Computed values

At the PBEsol ΔSCF on r2SCAN+rVV10 geometries level, a surface Ni atom (bonded to 4 Si, and to Cl of the adsorbate; 0.1 Å above the adsorbate-free surface's top heavy atom; one of 2 alike) beside intact adsorbed PCl3 on bare, unpassivated NiSi(010) (space group No. 62, Pnma setting, b shortest) (areal coverage of 0.89 per square nanometer) (remark: its lab check passed, but had no case like this; the thin slab distorts; the surface is metastable, as it has a lower form; its calibration, in a metal, may not carry over; at best metastable, as a reacted form is lower) shows a Ni 2p3/2 binding energy (referenced to the Fermi level, calibrated to one measured line) of 852.91 eV. According to RPBE ΔSCF on r2SCAN+rVV10 geometries, a surface Ni atom (bonded to 9 Ni, and to Mo of the adsorbate; 0.1 Å below the adsorbate-free surface's top heavy atom) beside reacted MoO2Cl2 (split into ClMoO2 (on Ni) and Cl (on Ni)) on uncovered (111) face of nickel (areal coverage of 1.20 per square nanometer) (remark: its lab check passed, but had no case like this; its calibration, in a metal, may not carry over; other products may be lower; about the mean of a spin-split line) has a Ni 2p3/2 binding energy (referenced to the Fermi level, calibrated to one measured line) of 852.69 eV.